First-principles data

## ZnIn$_3$AsSe$_4$ (P1, No. 1), P1-type order, 44% pairs of dissimilar atoms
PBEsol+D3(BJ) results
remark: doubtful: it includes the strain energy of another functional's geometry
relative energy taking the P1 atomic ordering with 50% unlike-species pairs as zero: 5.014 meV atom⁻¹